When Ir (fcc) sigma-9 (221)[1-10] symmetric tilt boundary containing Ti (segregation site: most open Ir, boundary area per solute atom = 0.89 nm²) is calculated with r²SCAN (remark: this method missed its lab check), the segregation energy relative to a substitutional site in bulk Ir (negative = favorable segregation) is 0.06 eV. When Ru<sub>C</sub> in Si<sub>2</sub>CN<sub>4</sub> (silicon carbodiimide nitride) (space group Aea2) is calculated with HSE06 (remark: less sure for a partly filled d or f shell; the host's gap may be too narrow), the (+/0) charge transition level above the VBM is 1.97 eV, the (+/0) charge transition level below the CBM is 3.81 eV, the (0/-) charge transition level above the VBM is 2.83 eV and the (0/-) charge transition level below the CBM is 2.95 eV. When an ordered monolayer of the phosphonic acid C7H9O3P (R-PO(OH)2 → RPO3H* + ½ H2, R = benzyl) on bare TiN(100) (3.2 molecules per nm², 2 per cell) is calculated with BEEF-vdW on rev-vdW-DF2 geometries (remark: not checked against measurements), the monolayer formation energy per molecule from the uncoated substrate and the vapor (negative values favorable) is -2.98 eV and the substrate work function before coating is 3.15 eV. We ran HSE06 on F on O's site next to Sc on Hf's site in HfZrO4 (space group Pc) (polar orthorhombic phase, Hf and Zr in alternate (001) planes, charge -1, spin 1/2, on the O site with 2 Hf and 1 Zr at a mean 2.11 Å, about C1 symmetry, nucleus: Sc with 6 O at 2.11 to 2.34 Å and 1 F at 2.13 Å, part of the defect, 3.97 Å from the atom with the most spin) (remark: not checked against measurements) and found that its e²qQ/h of ⁴⁵Sc is 12.7 MHz and its electric field gradient asymmetry parameter is 0.41.